When SiH3Cl* → SiH3* + Cl* on Si-terminated tetragonal WSi2(112) with 8.0 Cl/nm² preadsorbed (1.24 nm² cell) is calculated with rev-vdW-DF2 (remark: this method missed its lab check on clean surfaces' barriers; the surface itself rearranges; the layer has a lower arrangement that the search missed; may include a further rebuilding of the surface), the activation barrier from the adsorbed reactant is 2.08 eV.
When cleavage of hydrogen from surface-bound AlHF2, with AlF2 and H both staying adsorbed, on NiAl(100) terminated by aluminum is calculated with rev-vdW-DF2 (remark: this method missed its lab check), the activation barrier from the adsorbed reactant is 0.38 eV and the energy of the transition state relative to the gas-phase reactant is -2.13 eV.
We ran RPBE//rev-vdW-DF2 on the reaction Hf(cyclo[CCHCHCHCH])(CH3)2(Cp)* → Hf(CH3)2(Cp)* + cyclo[CCHCHCHCH]* on Si-terminated HfSi(210) (axes b < c < a) (remark: an adsorbate's ring lies on the surface, and has nearly left its metal) and found that its activation barrier from the adsorbed reactant is 0.60 eV.
We ran RPBE//rev-vdW-DF2 on the reaction Si3H8* → SiH3SiH2SiH2* + H* on Si-terminated CoSi2(111) precovered with 3.6 CO per nm² (1.12 nm² cell) (remark: the reactant is unbound in this method, so this means little) and found that its activation barrier from the adsorbed reactant is 0.89 eV.
We ran RPBE//rev-vdW-DF2 on the reaction CH3CH(CH3)OH* → CH3CH(CH2)OH* + H* on Ru(0001) precovered with 1.9 chd per nm² (1.59 nm² cell, chd: 1,3-cyclohexadiene) (remark: the reactant is unbound in this method, so this means little) and found that its activation barrier from the adsorbed reactant is 1.08 eV.
We ran RPBE//rev-vdW-DF2 on the elementary step RhO(chd)(ads) → Rh(chd)(ads) + O(ads) on Rh(100) (chd: 1,3-cyclohexadiene) and found that its activation barrier from the adsorbed reactant is 0.22 eV.
We ran r²SCAN+rVV10//rev-vdW-DF2 on the reaction MoO2Br2* → MoO2Br* + Br* on Mo(321) precovered with 7.2 CH3 per nm² (1.11 nm² cell) (remark: the same calculation in rev-vdW-DF2 missed its lab check on clean surfaces' barriers; the layer rearranges into a higher form than its reference, and a lower one may exist; the search may have missed a lower arrangement of the layer; further bonds break past the saddle) and found that its activation barrier from the adsorbed reactant is 0.77 eV and its energy of the transition state relative to the gas-phase reactant is -3.43 eV.
We ran r²SCAN+rVV10//rev-vdW-DF2 on H abstraction from CH3CH2I* forming CH3CHI* and H* on Ir(111) functionalized with 3.1 acac per nm² (1.61 nm² cell, acac: acetylacetonate) (remark: the same calculation in rev-vdW-DF2 missed its lab check on clean surfaces' barriers; the layer has a lower arrangement that the search missed; the layer rearranges into a higher form than its reference, and a lower one may exist; the search may have missed a lower arrangement of the layer) and found that its activation barrier from the adsorbed reactant is 1.84 eV and its energy of the transition state relative to the gas-phase reactant is 1.42 eV.
We ran optB88-vdW//rev-vdW-DF2 on the decomposition of adsorbed Nb(CH3)3Cl2 to adsorbed Nb(CH3)3Cl and adsorbed Cl on silicon-terminated NbSi2(10-12) with 13.7 preadsorbed silicon atoms per square nanometer (1.53 nm² cell) (remark: the same calculation in rev-vdW-DF2 missed its lab check on clean surfaces' barriers; an adsorbed state may be short-lived; a ligand has nearly left the adsorbed molecule; the layer has a lower arrangement that the search missed; the barrier may be too high, as the path starts above the reactants' lowest state) and found that its activation barrier from the adsorbed reactant is 0.80 eV.
When the reaction Ru(acac)2(CO)2* → Ru(CH3C(O)CC(CH3)O)(acac)(CO)2* + H* on Al-terminated RuAl(100) precovered with 14.9 Al per nm² (1.61 nm² cell, acac: acetylacetonate) is calculated with rev-vdW-DF2 (remark: this method missed its lab check on clean surfaces' barriers; the program warned about an electronic state; an adsorbed state may be short-lived; the layer is metastable), the activation barrier from the adsorbed reactant is 1.57 eV.
When scission of surface-bound (CH3)3CNH into surface-bound CH3C(CH3)NH and CH3 on the Hf/N termination of HfN(100) is calculated with RPBE//rev-vdW-DF2, the activation barrier from the adsorbed reactant is 1.45 eV.
We ran RPBE//rev-vdW-DF2 on the AlBrI–Br bond-breaking step AlBr2I* → AlBrI* + Br* on Al-terminated D023-ZrAl3(110) and found that its activation barrier from the adsorbed reactant is 0.02 eV and its energy of the transition state relative to the gas-phase reactant is -1.49 eV.
We ran RPBE//rev-vdW-DF2 on bond scission in Ni(CH2CHCH2)2* to give Ni(CH2CHCH2)* and CH2CHCH2* on NiSi(010) with a mixed Ni–Si termination (axis convention b < a < c) and found that its activation barrier from the adsorbed reactant is 0.28 eV and its energy of the transition state relative to the gas-phase reactant is -1.41 eV.
When the elementary step SiHCl3* → SiHCl2* + Cl* on the Si termination of TaSi2(10-12) at 7.9 nm⁻² Br precoverage (1.53 nm² cell) is calculated with r²SCAN+rVV10//rev-vdW-DF2 (remark: the same calculation in rev-vdW-DF2 missed its lab check on clean surfaces' barriers; the surface itself rearranges; the layer has a lower arrangement that the search missed; the layer rearranges into a higher form than its reference, and a lower one may exist; may include a further rebuilding of the surface; only an estimate, as no saddle converged), the activation barrier from the adsorbed reactant is 2.72 eV.
When the reaction CpH* → (Cp)* + H* on Al/Cu-terminated θ-CuAl2(101) is calculated with r²SCAN+rVV10//rev-vdW-DF2 (remark: the same calculation in rev-vdW-DF2 missed its lab check), the activation barrier from the adsorbed reactant is 0.66 eV and the energy of the transition state relative to the gas-phase reactant is -0.27 eV.
We ran rev-vdW-DF2 on hydrogen loss from adsorbed Si2H6 (Si2H6* → SiH3SiH2* + H*) on the Si-terminated C54-TiSi2(111) slab carrying 1.7 preadsorbed C6H6/nm² (1.82 nm² cell) (remark: this method missed its lab check on clean surfaces' barriers; an adsorbed state may be short-lived; it may split as it lands) and found that its activation barrier from the adsorbed reactant is 0.12 eV.
When the elementary step MoO2Br2* → MoOBr2* + O* on the Si termination of Mo3Si(110) at 14.8 nm⁻² H precoverage (1.35 nm² cell) is calculated with RPBE//rev-vdW-DF2 (remark: the layer rearranges into a higher form than its reference, and a lower one may exist; the barrier may be too high, as the path starts above the reactants' lowest state), the activation barrier from the adsorbed reactant is 1.07 eV.
When the reaction SiH2Cl2* → SiHCl2* + H* on Si-terminated MnP-type RhSi(011) (axes b < a < c) precovered with 4.4 PF3 per nm² (1.58 nm² cell) is calculated with r²SCAN+rVV10//rev-vdW-DF2 (remark: the same calculation in rev-vdW-DF2 missed its lab check on clean surfaces' barriers), the activation barrier from the adsorbed reactant is 0.20 eV, the reverse activation barrier from the separately adsorbed products is 0.65 eV and the energy of the transition state relative to the gas-phase reactant is -0.15 eV.
We ran optB88-vdW//rev-vdW-DF2 on C2* → 2 C* on the Al-terminated Ni2Al3(10-11) surface (remark: the same calculation in rev-vdW-DF2 missed its lab check; the saddle has no imaginary mode on a rigid slab; a much lower path may exist) and found that its activation barrier from the adsorbed reactant is 2.00 eV.
When the reaction Mo((CH3)3CN)2(N(CH3)2)* → Mo((CH3)3CN)2* + N(CH3)2* on Si-terminated Mo5Si3(110) is calculated with rev-vdW-DF2 (remark: this method missed its lab check), the activation barrier from the adsorbed reactant is 0.16 eV.